Computed values

1. SnSiO4 (Cmmm), on the lattice of GeSiO4: DFT-PBEsol computed lowest direct bandgap 3.904 eV